Calculated properties

[GGA-PBEsol] ordered Cs0.6Rb0.4I, (100) thin film, ~8 Å thick ({211} of the parent cubic lattice), outermost Cs replaced by Tl: ionization potential = 5.38 eV
[HSE] CoAlCl6, neutral missing chlorine atom (v_Cl) in a sheet, 32 atoms per supercell (remark: doubtful: the cells may be in different spin or electronic states, so their differences needn't come from the stated change): ionization potential = 7.52 eV
[r²SCAN+SOC] CaMgBi (I4/mmm), (100) surface, 4.5 Å film: ionization potential = 3.45 eV
[v2-sregTM] InAlSe3, isolated sheet (remark: doubtful): ionization potential = 6.44 eV
[LDA] Zn2GaPN4 (100) (I-4, #82), 11.1 Å thick film: ionization potential = 6.54 eV
[optB88-vdW] RbIF, (101) thin film, ≈8-Å-thick layer, indices in the ordered crystal's lattice basis: ionization potential = 4.18 eV
[HISS] RhGaSe3, isolated sheet: ionization potential = 6.37 eV
[HSE] K2CaBr4, (100) thin film, approximately 12 Å thick, indexed in the ordered unit cell, with Cl on the outermost Br sites: ionization potential = 6.68 eV
[r²SCAN+D3(BJ)] RbLiGeF6 (P312), (11-20) surface, 5.2 Å film: ionization potential = 9.50 eV
[r²SCAN+rVV10] orthorhombic inverse perovskite Sr3SiO (100), 7.1 Å thick film: ionization potential = 2.06 eV
[r²SCAN] FrNa2P (100) (Pmmn, #59), 7.4 Å thick film: ionization potential = 2.64 eV
[PBEsol+D3(BJ)] Ba4SbBr5 (010) (C2/m, #12), 9.8 Å thick film: ionization potential = 4.12 eV
[SOGGA] MgGaNO (100) (Pca2_1, #29), 8.4 Å thick film: ionization potential = 4.96 eV
[HSE] ordered Mg0.5Hg0.5S (010) (Cm, #8), 9.4 Å thick film (remark: doubtful: the cell's symmetry or starting geometry may have kept it from a lower structure): ionization potential = 6.33 eV
[r²SCAN] Cu2GeS2Te (100) (Imm2, #44), 3.9 Å thick film: ionization potential = 4.90 eV
[rVV10] Pt3SSe2Te3 (Cm, #8), isolated sheet, layer count 1 (remark: doubtful): ionization potential = 5.91 eV